DFT results

- decomposition of adsorbed CCCCC to adsorbed CCCC and adsorbed atomic carbon over the Ni-terminated (100) surface of δ-Ni2Si (lattice constants b < a < c): RPBE//rev-vdW-DF2 (remark: not checked against measurements) reaction energy relative to isolated adsorbed species, without coadsorbate interactions 0.66 eV
- dissociative attachment of a free electron to SiHFCl (gas phase, products SiFCl⁻ and H): ωB97M-V//ωB97X-D3(BJ) (remark: not checked against measurements) 0 K thermochemical threshold energy 1.04 eV